Computed values

Formula & Symmetry & Case & measured & Method & Remark & Formation energy per atom [eV/atom] \\
\hline
ordered SnS$_{0.5}$Se$_{1.5}$ & P$\bar{3}$m1 & P$\bar{3}$m1 site ordering, fraction of unlike pairs = 12% & - & r²SCAN+D3(BJ) & - & -0.47 \\
KInSn & F$\bar{4}$3m & - & - & PET-OMAD-S (machine-learned potential) & - & -0.08 \\
Li$_{2}$HfMoO$_{6}$ & R$\bar{3}$ & - & - & TPSS & doubtful: it includes the strain energy of another functional's geometry & -2.47 \\
ordered In$_{0.5}$Ga$_{0.5}$Se$_{0.5}$Te$_{0.5}$ & Cm & - & - & optB88-vdW & doubtful: it includes the strain energy of another functional's geometry & -0.32 \\
PbCd$_{3}$Se$_{2}$Te$_{2}$ & Pm & - & - & PBE & - & -0.47 \\
NbSiCSn & Pmm2 & - & - & rev-vdW-DF2 & - & 0.48 \\
wurtzite-derived magnesium germanium nitride & - & - & - & PET-OMat-S+D3(BJ) (machine-learned potential) & - & -0.75 \\
LaNi2P2 & I4/mmm & - & - & SevenNet-0 (machine-learned potential) & - & -1.02 \\
SnMgO2 & P21/m & - & - & r²SCAN+D3(BJ) & - & -2.00 \\
ordered In$_{1.5}$Ga$_{1.5}$N$_{2}$As & P3m1 & - & - & LDA & - & -0.11 \\
ordered Mg$_{0.5}$Zn$_{0.5}$SiO$_{3}$ & R3 & - & - & PBE & - & -2.43 \\
CaAsTe$_{3}$ & R$\bar{3}$ & - & - & PBE+D3(BJ) & - & -0.51 \\
Cd$_{3}$P$_{2}$ (cadmium phosphide) & P$\bar{3}$m1 & - & Cd3P2 (P42/nmc): formation enthalpy -113 kJ/mol (298 K) & PET-MAD-S 1.6 (machine-learned potential) & - & -0.06 \\
alpha-Si3N4 & P31c & - & formation enthalpy -850.9 kJ/mol, or -1.26 eV/atom (α) & PBEsol & - & -1.22 \\
Hg$_{2}$SnS$_{3}$ & P$\bar{3}$m1 & - & - & PET-OMat-S (machine-learned potential) & - & -0.13 \\
TaFePb$_{2}$Si$_{2}$ & C2/m & - & - & PBE & doubtful: it includes the strain energy of another functional's geometry & 0.40 \\
Ba$_{2}$La$_{2}$MnO$_{6}$ & I4/mmm & - & - & PBEsol & - & -2.71 \\
ordered Nb$_{0.25}$Ta$_{0.75}$Si & Pmm2 & - & - & PET-OMAD-S (machine-learned potential) & - & -0.38 \\
Ga$_{2}$NP & P3m1 & - & - & r2SCAN & - & -0.29 \\
Si5GeP8 & Cc & - & - & PET-MAD-S 1.6 (machine-learned potential) & - & 0.00 \\
ZnVAsO$_{6}$ & Cm & - & - & r2SCAN & - & -1.84 \\
SnO (tin monoxide) & Cmce & - & SnO (tetragonal, P4/nmm): formation enthalpy -1.4547 eV/atom (298 K) & r²SCAN+rVV10 & - & -1.30 \\
V$_{4}$N & Pm$\bar{3}$m & - & - & revTPSS & doubtful: it includes the strain energy of another functional's geometry & -0.47 \\
BaAlAsO$_{3}$F$_{2}$ & P$\bar{6}$2c & - & - & PBEsol & - & -2.53 \\
Li$_{4}$SrSe$_{2}$Cl$_{2}$ & P4/mmm & - & - & PET-MAD-S 1.6 (machine-learned potential) & - & -1.77 \\
Sr$_{2}$Zr$_{7}$O$_{16}$ & R$\bar{3}$ & - & - & PBEsol & - & -3.51 \\
WReS$_{2}$Te$_{2}$ & P3m1 & - & - & optB86b-vdW & - & -0.26 \\
Ba2SnPbO6 & P4/mmm & - & - & PBE & - & -1.93 \\
SnGeSi$_{4}$ & C222 & - & - & PET-MAD-S 1.6 (machine-learned potential) & - & 0.09 \\
RuCo$_{3}$Ge$_{2}$Si$_{2}$ & Cm & - & - & PBE & - & -0.25 \\
YScIn$_{2}$N$_{4}$ & Cm & - & - & LDA & - & -1.12 \\
SiCO$_{4}$ & C2 & - & - & PBE & - & -1.90 \\